{"formula": "tetragonal Sb₅Se₄", "sg": "I4/m", "xc": "r2SCAN", "formation energy [eV per atom]": 0.04}
{"formula": "cubic cadmium selenide (CdSe₂)", "sg": "Fm3̄m", "xc": "HSEsol", "density of states within about 0.2 eV of the Fermi level [states/eV per atom]": 0.607, "mean Fermi velocity [10⁵ m/s]": 8.575}
{"formula": "Ge₂SeTe", "case": "sheet, uniaxially strained by +1.5% along a shortest lattice vector", "xc": "GW (G₀W₀@r2SCAN)", "theoretical smallest direct gap [eV]": 1.162}
{"formula": "Cs4IrS4", "sg": "C2/m", "xc": "revPBE0", "remark": "not the ground state", "largest spin moment on one atom [μB]": 1.496}
{"formula": "orthorhombic zinc silicon arsenide", "sg": "Pna2₁", "xc": "HSE06", "theoretical smallest direct gap [eV]": 1.902, "observed": "ZnSiAs2 (chalcopyrite, I-42d): smallest direct gap = 2.13 eV (298 K)"}
{"formula": "hexagonal intermetallic YFe₃Ni₂", "sg": "P6/mmm", "xc": "PBEsol", "density of states within about 0.2 eV of the Fermi level [states/eV per atom]": 1.090, "spin polarisation near the Fermi level [%]": -43.34, "largest spin moment on one atom [μB]": 2.206}
{"formula": "monoclinic cesium nickel rhodium sulfide (Cs₂NiRhS₄)", "sg": "P2/c", "case": "-2% uniaxial deformation along [010]", "xc": "HSE12", "remark": "doubtful", "theoretical band gap [eV]": 0.26}
{"formula": "tetragonal intermetallic FePtZnCu", "sg": "I4̄m2", "xc": "MACE-MPA-0 (machine-learned potential)", "shear modulus (Hill average) [GPa]": 51.90, "Young's modulus (Hill average) [GPa]": 140.9, "elastic constant C11 [GPa]": 209.0, "elastic constant C12 [GPa]": 151.3, "elastic constant C13 [GPa]": 143.0, "elastic constant C33 [GPa]": 195.3}
{"formula": "orthorhombic In₅GaP₃Sb₃", "sg": "Pmm2", "xc": "r2SCAN", "reflectance at 589 nm [%]": 36.97, "refractive index at 589 nm": 3.908, "refractive index at 193 nm": 1.010, "extinction coefficient at 193 nm": 2.277}
{"formula": "rhombohedral intermetallic Fe₃Cu₄", "sg": "R3", "case": "under biaxial strain of +4.5% in the (101̄0) plane", "xc": "HSE06", "theoretical band gap [eV]": 0.00}
{"formula": "monoclinic sodium lanthanum yttrium selenide (Na₂LaYSe₄)", "sg": "P2/m", "xc": "PET-MAD-S 1.6 (machine-learned potential)", "lowest optical phonon at the zone centre (negative if imaginary) [cm⁻¹]": 62.63}
{"formula": "alpha-molybdenum diboride", "sg": "P6/mmm", "case": "-1% uniaxial deformation along [11̄00]", "xc": "PBEsol+DMFT", "theoretical band gap [eV]": 0.00, "observed": "unstrained MoB2 (hexagonal, P6/mmm): band gap = 0 eV (metallic, no gap)"}
{"formula": "AuCu3-type PuAl₃", "case": "under biaxial strain of +3% in the (001) plane", "xc": "r2SCAN", "volume [Å³ per atom]": 19.6}
{"formula": "hexagonal chromium(II) selenide", "sg": "P6₃/mmc", "xc": "RPA@PBEsol", "remark": "doubtful: it includes the strain energy of another functional's geometry", "formation energy [eV per atom]": -0.42}
{"formula": "tetragonal V₂Mn₄GeSi", "sg": "P4/mmm", "xc": "HSE12", "volume [Å³ per atom]": 11.2}
{"formula": "cubic titanium gallium selenide (Ti₆Ga₂Se)", "sg": "Fm3̄m", "xc": "SG4", "Poisson's ratio (Hill average)": 0.343, "longitudinal speed of sound in a polycrystal [km/s]": 5.568, "transverse speed of sound in a polycrystal [km/s]": 2.725, "elastic Debye temperature [K]": 352.0}
{"formula": "tetragonal intermetallic Sc₅PtAg₄", "sg": "P4/mmm", "xc": "MS1", "formation energy [eV per atom]": -0.58}
{"formula": "Fr9Bi2Sb", "sg": "Immm", "case": "-2.25% biaxial strain in the (010) plane, other dimensions held", "xc": "HISS+SOC", "remark": "doubtful: the gap is so narrow that the bands may be crossed or inverted", "theoretical band gap [eV]": 0.09}
{"formula": "tetragonal intermetallic ScCo₂Sn", "sg": "P4/mmm", "case": "P4/mmm site ordering, fraction of unlike pairs = 33%", "xc": "HSE12s", "theoretical band gap [eV]": 0.00}
{"formula": "C2H7N3O2", "sg": "P-1", "case": "at 2 GPa", "xc": "HSEsol", "theoretical band gap [eV]": 4.99}
{"formula": "Tb3Co2Ga5Si4", "sg": "Immm", "xc": "PBE", "volume [Å³ per atom]": 16.9}
{"formula": "trigonal Sn₃SeTe₂", "sg": "P3̄m1", "case": "fixed Pb₃SeTe₂ cell", "xc": "PET-OMat-S (machine-learned potential)", "remark": "without LO-TO splitting", "highest zone-center phonon frequency [cm⁻¹]": 123}
{"formula": "tetragonal intermetallic PdRu₈", "sg": "I4/mmm", "xc": "PBEsol", "bulk modulus [GPa]": 320}
{"formula": "trigonal intermetallic Nb₂Co", "sg": "P3̄m1", "xc": "PBEsol+SOC", "density of states within about 0.2 eV of the Fermi level [states/eV per atom]": 0.915, "largest spin moment on one atom [μB]": 1.061, "largest orbital moment on one atom, in size [μB]": 0.059}
{"formula": "Cs2MnF6", "sg": "P-3m1", "case": "+2% biaxial strain in the (0001) plane, other dimensions held", "xc": "LDA", "largest spin moment on one atom [μB]": 2.638, "energy relative to the unstrained cell [meV/atom]": 2.582, "mean in-plane stress, positive in tension [GPa]": 1.731}
{"formula": "monoclinic Si₂HCl₅", "sg": "P2₁/c", "xc": "rVV10", "hole mass (harmonic mean over directions) [m_e]": 2.632}
{"formula": "PbFBr", "sg": "Cmcm", "case": "started as P21/m", "xc": "SOGGA11", "remark": "doubtful: it includes the strain energy of another functional's geometry", "energy relative to the Cmcm structure [meV/atom]": 0.16}
{"formula": "trigonal PtPdTe₃Se", "sg": "P3m1", "xc": "r2SCAN", "lowest optical phonon at the zone centre (negative if imaginary) [cm⁻¹]": 30.50}
{"formula": "rhombohedral scandium silver rhenium selenide (Sc₃Ag₃ReSe₈)", "sg": "R3̄m", "xc": "HSE06", "remark": "doubtful", "mean electron effective mass [electron masses]": 0.70}
{"formula": "trigonal aluminum molybdenum nitride (AlMoN₂)", "sg": "P3̄m1", "xc": "PET-OMat-S (machine-learned potential)", "lowest optical phonon at the zone centre (negative if imaginary) [cm⁻¹]": 224.6}
{"formula": "cubic cobaltic oxide", "sg": "Ia3̄", "xc": "r2SCAN", "Poisson's ratio (Hill average)": 0.268, "longitudinal speed of sound in a polycrystal [km/s]": 8.443, "transverse speed of sound in a polycrystal [km/s]": 4.757, "elastic Debye temperature [K]": 766.3}
{"formula": "hexagonal intermetallic CoNi₃", "sg": "P6̄m2", "case": "under biaxial strain of +1% in the (0001) plane", "xc": "r2SCAN+rVV10", "volume [Å³ per atom]": 10.6}